Q: What does WC give for Ni2YSiP in No. 107 (remark: doubtful: it includes the strain energy of another functional's geometry)?
A: The formation energy from the elements is -1.1 eV atom⁻¹.

Task: estimate the DFT-PBEsol result for HgCdSeTe in R3m.
Answer: a 4.472 Å and unit-cell edge length c 21.84 Å

Q: What does HISS give for CrMg2SrN4 in No. 31?
A: The computed band gap Eg is 3.3 eV.

Q: What does DFT (r2SCAN) give for a (110) slab of magnesium sulfate in No. 141 (film 4.7 angstroms in thickness)?
A: The EA is 2.5 eV.

Q: What does hybrid DFT (HSE06) give for Sn substituting for Cr (site 1 of 2) in MnCr2TiSe6 in R3 (1 in 6) (remark: doubtful: it includes the strain energy of another functional's geometry)?
A: The energy of substitution is 1.4 eV.

Q: What does DFT-PBEsol give for the (010) surface of orthorhombic NiGe in Pnma (3.4 Å film)?
A: The surface energy is 1.5 J m⁻².

Q: What does DFT-PBEsol give for the (110) surface of VRhSb in F-43m (4.2 Å film)?
A: The magnetic moment per atom is 0.3 μ_B/atom.

Task: estimate the rVV10 result for As substituting for Se (next to 1 Ti and 2 Zr) in ZrTiSe4 in P2/m (1 in 16).
Answer: near-Fermi-level density of states (DOS, window half-width ≈ 0.4 eV) 0.276 states/eV per atom